compound & system & theory & remark & adsorption energy before reaction (negative if bound) [eV] \\
\hline
chlorine-passivated silicon (111) surface & reaction SiH2(g) + Cl* → SiH2Cl* (insertion in a surface bond) at a surface Si atom, 1.15 nm² supercell & rev-vdW-DF2//r2SCAN+rVV10 & not checked against measurements; a structure isn't fully relaxed; other bonds change too & -0.67 \\